## Y2BaF8 (#123)
r2SCAN results
average self-force constant of Ba: 115 N/m
average self-force constant of Y: 240 N/m
average self-force constant of F: 96 N/m

## Na2Co(HPO3)2 (P212121)
HSE06 results
high-frequency relative permittivity: 2.56
refractive index: 1.60
linear birefringence: 0.032
R (below Eg): 0.053
electronic part of the polarisability (αel): 12.1 Å³ per formula unit

## MgO (#72), at 600 K
r2SCAN results
phonon thermal conductivity (κph): 18 W/(m·K)
lattice contribution to thermal conductivity in the isotopically pure limit: 18 W/(m·K)
lattice contribution to the thermal conductivity with 100 nm grains: 12 W/(m·K)
lattice contribution to the thermal diffusivity: 5.3 mm²/s
volumetric heat capacity at constant volume: 3.37 MJ/(m³ K)
anharmonic phonon linewidth as a percentage of phonon frequency (weighted by heat capacity): 1.9

## Ti2FeBa4O10 (#64), at 600 K
r2SCAN+U results
50% thermal conductivity accumulation frequency at 100 nm grain size: 61 1/cm
90% thermal conductivity accumulation frequency at 100 nm grain size: 446 1/cm